[r²SCAN + spin-orbit coupling] CoAsS (Pmn2_1), holes in the valence band (remark: The undoped crystal's own electrons and holes change the coefficient by 10 μV/K or more up to 10¹⁹ per cm³ at 300 K, up to 10²⁰ at 600 K and up to 10²⁰ at 900 K, and the second set's often at heavier doping and lower temperature too. Those values hang on the gap, and on giving electrons and holes the same relaxation time. r2SCAN usually makes a gap too narrow. HSE06 gives these bands a gap of 0.78 eV): Seebeck coefficient at 300 K (doping 1e+18 per cm³) = 94 μV/K, Seebeck coefficient at 300 K (doping 1e+19 per cm³) = 187 μV/K, Seebeck coefficient at 300 K (doping 1e+20 per cm³) = 94 μV/K, Seebeck coefficient at 300 K (doping 1e+21 per cm³) = 21 μV/K
[DFT-r2SCAN] InCaF5 (C2/c): vibrational free energy (50 K) = 45 meV/atom, vibrational free energy (100 K) = 42 meV/atom, vibrational free energy (200 K) = 27 meV/atom, vibrational free energy (298 K) = 2 meV/atom, vibrational free energy (600 K) = -113 meV/atom, vibrational free energy (1000 K) = -324 meV/atom
[DFT-r2SCAN] TaSnO3 (C2), at 600 K: median free path (heat carriers) = 8.2 nm, median speed (heat carriers) = 2.1 km/s, median lifetime (heat carriers) = 3.8 ps
[r²SCAN and r²SCAN+rVV10] MgBa2AsP (Cmc2_1): largest Pockels coefficient = 4.49 pm/V, largest n3r = 103 pm/V, largest n3r over the permittivity along the field = 6.67 pm/V
[DFT-r2SCAN] Ho2O2CN2 (P-3m1), at 300 K: lattice thermal conductivity = 9.3 W/(m K), isotopically pure lattice thermal conductivity = 9.3 W/(m K), lattice thermal conductivity in 100 nm grains = 6.5 W/(m K), lattice thermal diffusivity = 4.2 mm²/s, isochoric heat capacity = 2.20 MJ/(m³ K), heat capacity weighted anharmonic linewidth percent of frequency = 1.8
[DFT-r2SCAN] Li2W2O7 (P-1), at 300 K: lattice thermal conductivity within one 100 nm grain (a) = 4.0 W/(m K), lattice thermal conductivity within one 100 nm grain (b) = 1.9 W/(m K), lattice thermal conductivity within one 100 nm grain (c) = 2.6 W/(m K)
[DFT-r2SCAN] Pr4NS3Cl3 (P6_3mc) (remark: 4f levels left out): switching barrier upper bound = 218 meV/atom, polar well depth upper bound = 218 meV/atom, non-polar reference's energy above the crystal = 218 meV/atom
[r²SCAN+U] NiN3O9 (Ima2): mean phonon frequency = 551 cm-1, Debye temperature of the mean phonon frequency = 1057 K, widest phonon gap = 286 cm-1, zero point energy = 102.5 meV/atom, isochoric specific heat at 298 K = 0.812 J/(g K)
[r²SCAN+rVV10] C6H14Cl4N4 (Pnnm) (remark: without LO-TO splitting): top optical phonon = 3207 cm-1
[DFT-r2SCAN] SrZnSi (P63/mmc): electron phonon coupling lambda = 0.17, three lowest branches share of lambda = 17 %, superconducting temperature = 0.00 K, superconducting temperature anisotropic = 0.00 K, Sommerfeld coefficient with phonon enhancement = 1.5 mJ/(K² mol of formula units), states of both spins at Fermi level = 0.18 per eV per atom
[r²SCAN+rVV10] 2H-MoS2 (P63/mmc): mean linear thermal expansion at 300 K = 7.4 ppm/K, mean linear thermal expansion from 300 to 1000 K = 8.0 ppm/K, fully quasi harmonic thermal expansion at 300 K = 7.7 ppm/K, mean Gruneisen parameter at 300 K = 0.45, thermal pressure at 300 K = 0.86 MPa/K, zero point swelling = 0.41 % of volume; vs experiment: linear thermal expansion coefficient 5.84 10⁻⁶/K (hexagonal, polycrystal, 300 to 810 K, pellet, 95% dense)
[HSE06 + spin-orbit coupling] Cd2MgTe3 (Cc), holes in the valence band: Seebeck coefficient at 300 K (doping 1e+18 per cm³) = 493 μV/K, Seebeck coefficient at 300 K (doping 1e+19 per cm³) = 298 μV/K, Seebeck coefficient at 300 K (doping 1e+20 per cm³) = 124 μV/K, Seebeck coefficient at 300 K (doping 1e+21 per cm³) = 35 μV/K
[r²SCAN+rVV10 and r²SCAN] HfZnBa2S5 (Cmc2_1): strongest infrared line = 150 cm-1, strongest infrared line's intensity = 1054 km/mol, total infrared intensity = 3869 km/mol, highest polar longitudinal frequency = 352 cm-1
[DFT-r2SCAN] Sc4SeS3 (P63/mmc): phonon energy below which half of the resistivity at 77 K lies = 18 meV
[DFT-r2SCAN] CsSO3F (P2_1/c): mean phonon frequency (Cs) = 58 cm-1, mean phonon frequency (S) = 664 cm-1, mean phonon frequency (O) = 488 cm-1, mean phonon frequency (F) = 304 cm-1
[DFT-r2SCAN] AlLiNa2P2 (Cmce), at 300 K: cubic forces at classical thermal displacements percent of harmonic = 22, four phonon percent of heat carrying phonons scattering = 12, tunnelling percent of conductivity = 11